Simulation summary

formula & symmetry & case & method & remark & result \\
\hline
added Al atom in a-SiO$_{2}$ & - & charge state +1, ground-state site in each structural model, averaged over models & r2SCAN meta-GGA & this method missed its lab check; a learned potential made the glass & separation of the aluminum atom from its closest neighbor 1.68 Å \\
silicon & Fd$\bar{3}$m, no. 227 & Al_i at the core of the vacancy-type Frank partial dislocation, Burgers vector 1/3⟨111⟩, line along ⟨110⟩, fault plane (111), core structure: 5/7 ring, with every atom fourfold, one defect per 15.4 Å of line & r2SCAN meta-GGA & - & d$_{NN}$(Al) at the dislocation core, q = 0 2.42 Å; Löwdin Q(Al), core site, charge state 0 0.17 e; local magnetic moment of Al at the dislocation core, charge state 0 (Hirshfeld partitioning) 0.11 Bohr magnetons; distance r from the core center, most stable site, charge state 0 2.1 Å; excess Voronoi volume of its most stable site in the clean dislocation core, for charge state 0 3.7 % \\
gallium(III) nitride & P6$_{3}$mc, no. 186 & Ga-site Al at an a-type TED, Burgers vector 1/3⟨11-20⟩, line along [0001], glide plane (1-100), core structure: 8 ring, one defect per 10.4 Å of line & r2SCAN meta-GGA & - & shortest interatomic distance from Al in the bulk crystal (charge state 0) 1.89 Å; Lowdin charge of Al, bulk defect in charge state 0 1.11 e; relaxation volume in the bulk, charge state 0 -2.0 Å^3 \\
added Al atom in a-TiO$_{2}$ & - & charge state +3, ground-state site in each structural model, averaged over models & r2SCAN meta-GGA & this method missed its lab check; a learned potential made the glass & separation of the aluminum atom from its closest neighbor 1.81 Å \\
added Al atom in a-MgSiO$_{3}$ & - & charge state 0, ground-state site in each structural model, averaged over models & r2SCAN meta-GGA & this method missed its lab check; a learned potential made the glass; charge or spin leaves the guest in some cells & separation of the aluminum atom from its closest neighbor 1.77 Å \\
titanium & P6$_{3}$/mmc, no. 194 & aluminum on the titanium site at the prism-plane a-type edge dislocation, slip vector 1/3⟨11-20⟩, slip plane (1$\bar{1}$00), dislocation line parallel to [0001], linear defect density 1 per 9.2 Å & DFT (PBEsol) & - & bulk value of the shortest Al bond length 2.82 Å; q_Löwdin(Al), bulk -0.90 e \\
additional Al atom in porous low-k organosilicate (SiCOH) containing two CH3 groups for every three Si & - & charge state 0, ground-state site in each structural model, averaged over models & r2SCAN meta-GGA & this method missed its lab check; the glass is a bond-switching model & separation of the aluminum atom from its closest neighbor 1.68 Å \\
an extra Al atom in organosilicate glass (SiCOH) with CH2 as a quarter of its bridges & - & charge +3, mean over cells' lowest sites & r2SCAN meta-GGA & this method missed its lab check; the glass is a bond-switching model & separation of the aluminum atom from its closest neighbor 1.81 Å \\
Mo & Im-3m & Al on Mo's site at the 1/2⟨111⟩ 71° mixed dislocation, Burgers vector 1/2⟨111⟩, line along ⟨111⟩, glide plane (110), one defect per 8.1 Å of line & DFT (PBEsol) & - & distance between Al and its closest neighboring atom at the core 2.49 Å; q_Löwdin(Al) at the dislocation core -0.61 e; distance from the dislocation core center to the most stable site 1.3 Å; excess Voronoi volume of its most stable site in the clean dislocation core -3.4 % \\
Ge & Fd-3m & Al on Ge's site at the 90° Shockley partial, Burgers vector 1/6⟨112⟩, line along ⟨110⟩, glide plane (111), core structure: glide set, with the double-period reconstruction, one defect per 16.1 Å of line & r2SCAN meta-GGA & - & d$_{NN}$(Al) at the dislocation core, q = -1 2.47 Å; Löwdin Q(Al), core site, charge state -1 0.15 e; distance r from the core center, most stable site, charge state -1 4.3 Å; excess Voronoi volume of its most stable site in the clean dislocation core, for charge state -1 7.2 % \\
added Al atom in a-SiN:H (H content 20 at.%) & - & charge state +2, ground-state site in each structural model, averaged over models & r2SCAN meta-GGA & this method missed its lab check; the glass is a bond-switching model; charge or spin leaves the guest in some cells; the guest binds to a flaw of the glass in some cells & separation of the aluminum atom from its closest neighbor 1.80 Å \\
iridium & Fm$\bar{3}$m, no. 225 & substitutional Al (Ir site) at the 1/2⟨110⟩ dislocation of 60° character, 1/2⟨110⟩(111) slip system, dislocation line along ⟨110⟩, one defect every 8.1 Å along the dislocation & DFT (PBEsol) & - & distance between Al and its closest neighboring atom at the core 2.6 Å; q_Löwdin(Al) at the dislocation core -0.52 e; distance from the dislocation core center to the most stable site 4.2 Å; excess Voronoi volume of its most stable site in the clean dislocation core 8.2 % \\
Al interstitial in amorphous SiOCN with an H content of 11% & - & charge state +3, ground-state site in each structural model, averaged over models & r2SCAN meta-GGA & this method missed its lab check; the glass is a bond-switching model & separation of the aluminum atom from its closest neighbor 1.73 Å \\
added Al atom in a-CaMgSi$_{2}$O$_{6}$ & - & charge state +1, ground-state site in each structural model, averaged over models & r2SCAN meta-GGA & this method missed its lab check; a learned potential made the glass & separation of the aluminum atom from its closest neighbor 1.77 Å \\